* pristine W(110), C atom (in CO; bonded to O, and to 3 W of the surface) of reacted Mo(CO)6 (split into C5MoO5 (on W) and CO (on W)), at a coverage of 0.88/nm²: r2SCAN+rVV10 (remark: other products may be lower) carbon–oxygen bond length 1.18 angstrom, distance from C to the nearest surface W atom 2.01 angstrom, max. C-W bond length (adsorbate-substrate) 2.59 angstrom, height h above the top non-H atom of the adsorbate-free slab 1.8 angstrom